When the (Cl_{C} + Sc_{Si}) complex in 4H-silicon carbide (4H polytype, -2 charge state, C site with 4 Si neighbors at 1.88–1.90 Å and Si site with 4 C neighbors at 1.88–1.89 Å) is calculated with r2SCAN, the Bader charge on a single Si atom at 2.6 Å from the defect centre is 2.72 e, the Bader charge on a single C atom at 2.6 Å from the defect centre is -2.64 e, the avg. Bader charge (2 C sites, 2.7 Å from defect center) is -2.64 e, the Bader charge on a single C atom at 2.9 Å from the defect centre is -2.79 e, the Bader charge on a single Si atom at 2.9 Å from the defect centre is 1.85 e and the Bader charge on a single Si atom at 3.0 Å from the defect centre is 1.91 e.
When the band of the antisymmetric Si-O stretch of O bonded to two Si (one mode per cell) at the reacting site before the step O-SiMe3* + Si2Cl6 → O-Si(SiCl3)Cl2* + SiMe3Cl (earlier: SiMe3(NMe2) binds at O-H and loses NMe2 as HNMe2; SiCl3 = trichlorosilyl) on Q³ α-cristobalite SiO2(101) surface (4.9 SiOH nm⁻²) (A_cell = 1.6 nm²) is calculated with r2SCAN+rVV10 (remark: such values missed their lab check in r2SCAN+rVV10), the harmonic vibrational frequency is 1085 1/cm and the harmonic wavenumber with deuterium substituted for hydrogen is 1085 1/cm.
When La_{Hf} in hafnium silicate (No. 141) (charge 0, spin 1/2, about C1 symmetry, nucleus: O with 1 Si at 1.66 Å and 2 Hf at 2.18 to 2.29 Å, 2.25 Å from the atom with the most spin) is calculated with HSE06 (remark: the defect's images may have set the spin's place), the a_iso(¹⁷O) is -53.6 MHz, the ¹⁷O dipolar hyperfine coupling T (A∥ = a_iso + 2T) is -55.8 MHz, the e²qQ/h for ¹⁷O is 4.07 MHz, the quadrupole asymmetry parameter is 0.85, the N↑ − N↓ in the atom's Voronoi cell is 0.333 electrons and the N_s↑ − N_s↓ in the atom's PAW sphere is 0.009 electrons.
When the removal of one surface atom as AlF3(g) on rearranged form of fluorinated α-Al2O3(1-102), with terminal F and bridging F, after replacing 2.5 O per nm² by 2 F each (A = 1.22 nm² per surface cell) is calculated with RPBE//r2SCAN+rVV10 (remark: not checked against measurements; a rebuilt layer, which a real surface needn't reach; an upper bound), the lowest removal energy found among the sites, with any ligands supplied by the surface is 2.08 eV.
When N trapped at a vacancy of V in vanadium disilicide (No. 180) (V vacancy creation plus N insertion beside 4 Si, chemical potentials set by N2 gas and pure vanadium) is calculated with r2SCAN (remark: not checked against measurements), the solution energy E_sol excluding zero-point energy is 4.32 eV and the ZPE-corrected solution energy is 4.33 eV.
When the reaction Ru(EtCp)2 → C14H17Ru* + H* (dissociative adsorption) on clean (111) surface of Ir (lateral cell area of 1.02 nm²) is calculated with RPBE//r2SCAN+rVV10 (remark: r2SCAN+rVV10 missed its lab check on barriers; a lower path may exist; other bonds change too; the product has a lower form), the E_a,rev is 0.50 eV.
We ran HSE06 ΔSCF on r2SCAN geometries on Ca on Hf's site next to Zr on Hf's site in monoclinic HfO2 (P21/c) (charge -2, atom: Ca with 7 O at 2.20 to 2.40 Å, part of the defect) (remark: such values missed their lab check, which had only other elements) and found that its Ca 2p XPS chemical shift vs. Ca on the Hf site (q = -2) is 0.03 eV.
We ran optB88-vdW//rev-vdW-DF2 on the reaction 1/2 [Cu(iPr-amd)]2(g) + 1/2 [Al(N(CH3)2)3]2(g) + 1/2 H2(g) → Cu(s) + Al(N(CH3)2)2(iPr-amd)(g) + HN(CH3)2(g) (iPr-amd: N,N'-diisopropylacetamidinate) (remark: this method missed its lab check, putting depositions too far uphill) and found that its reaction energy without zero-point or thermal corrections is -0.63 eV, its free energy of reaction, ΔG_r, at 200 °C and a partial pressure of 1 bar for each gas is -1.26 eV, its free energy of reaction, ΔG_r, at 300 °C and a partial pressure of 1 bar for each gas is -1.41 eV and its free energy of reaction, ΔG_r, at 400 °C and a partial pressure of 1 bar for each gas is -1.55 eV.